r²SCAN + T-matrix and Boltzmann transport run on ZnInGaO4 (IGZO) (space group R3m, #160), Co substitutional on Ga, ordered model, neutral, 2 unpaired electrons, 1e20 defects/cm³, 300 K, relaxation-time approximation (remark: this method missed its lab check; leaves out scattering by the defect's spin or reorientation; the real, disordered material conducts heat much less well) finished: phonon mean free path at 50% cumulative thermal conductivity = 160 nm